1,3-dimethylimidazol-2-ylidene adsorbed on hydroxylated monoclinic ZrO2(-111), with 4.5 bridging OH per nm² (adsorbed as the whole molecule, 0.75 per square nanometre) was studied in r2SCAN+rVV10 (remark: a bond of the surface opens), where its minimum C-Zr distance between adsorbate C and surface Zr equals 2.49 Å and its largest C-N bond length change upon adsorption equals 0.011 Å.
Within LDA on r2SCAN+rVV10 geometries, the 180° DW on (10-10) in wurtzite-type Al0.870Sc0.130N (IDB* zigzag inversion boundary, a single random decoration of 216 lattice sites) (remark: not checked against measurements) is found to have a DW energy of 211 mJ/m² and an average domain wall migration barrier per unit area for a one-step advance of a flat wall of 480 mJ/m².
Within r2SCAN+rVV10, a surface Ru atom (bonded to H and 9 Ru, and to C of the adsorbate; 0.1 Å above the adsorbate-free surface's top heavy atom; one of 2 alike) beside the adsorbed product of the step Ru(EtCp)2 → C14H17Ru* + H* (Ru(EtCp)2 dissociates at a C-H bond of an ethyl's CH3) on uncovered (0001) face of ruthenium (adsorbed at an areal density of 0.99/nm²) (remark: the product may have lower forms) is found to have a bond distance R(Ru–H) of 1.89 Å, a Ru-Ru bond length (min) of 2.58 Å, a largest bond length d(Ru–Ru) of 2.81 Å and a r(Ru_surf–C_ads) of 2.16 Å.
Within transition-state theory on r2SCAN+rVV10, the reaction MoCl5 → MoCl4* + Cl* at a full inhibitor layer of acetic acid (bound by AcOH + OH* → C2H3O2* + H2O; 6.7 per nm²), less one molecule per cell, on amorphous HfO2 with 6.7×10¹⁴ OH/cm² (lateral cell area 1.19 nm², under 10 Pa of gas) (remark: not checked against measurements; a higher saddle may lie on the way; an unconfirmed saddle; one patch of a glass that a learned potential made; other bonds change too; the product can fall back, so it assumes a further step that takes 1 s; with estimated vibrations) is found to have a log10(net TOF / s⁻¹) at 250 °C, without competing reactions of -23.6, a log10(net TOF / s⁻¹) at 400 °C, without competing reactions of -18.8 and a log10(net TOF / s⁻¹) at 550 °C, without competing reactions of -16.9.
Within r2SCAN ΔSCF, a Zn atom (with a share of the trapped electrons; neighbours O at 1.95, 2.12 and 2.29 Å; nearest metal Zn at 2.50 Å; 2.57 Å from the defect) at interstitial H (charge -1; as a hydroxyl; nearest metals Ga at 2.4 Å, Zn at 2.6 Å, Zn at 2.6 Å, In at 2.8 Å and Ga at 2.9 Å) in In-Ga-Zn oxide (amorphous, 2:2:1 metal atomic ratio) (remark: not checked against measurements; a learned potential made the glass; it may ionize in a larger cell; metals trap two of the electrons, and in HSE06 such forms are almost never as stable as charge +1; without the cell's charged background, about 0.2 eV higher per unit of positive charge) is found to have a Zn 2p XPS binding energy shift vs. the mean over Zn atoms in the defect-free film of -0.17 eV.
Within HSE06 on r2SCAN+rVV10 geometries, Cr-doped polar orthorhombic ZrO2 (Pca2₁) with Cr on 12.5% of cation sites and charge-compensating vacancies on 3.12% of O sites (zero stress, one Zr28Cr4O62 SQS supercell, coherent switching path through the t-phase) (remark: not checked against measurements; the tetragonal structure is distorted) is found to have an activation barrier for ferroelectric switching of 81.0 meV per formula unit.
Within DFT-r2SCAN, KCu4Sb2 in R-3m, no. 166 (r²SCAN geometry) is found to have a product of bulk resistivity and electron mean free path for current along a, with constant mean free path of 15.3 ×10⁻¹⁶ Ω m², a c-axis ρ₀λ figure of merit in the constant-mean-free-path approximation of 2820 ×10⁻¹⁶ Ω m² and a ρλ product (constant mean free path, from the direction-averaged conductivity) of 22.8 ×10⁻¹⁶ Ω m².
SiBr4 adsorbate on NH2/NH-terminated β-Si3N4(0001) (6.0 NH2 nm⁻², 6.0 NH nm⁻²) (adsorbed as the whole molecule, 0.67 per square nanometre) was studied in r2SCAN+rVV10, where its closest-contact distance between adsorbate Br and surface H atoms not bonded to each other equals 3.04 Å and its largest Br-Si bond length change upon adsorption equals 0.002 Å.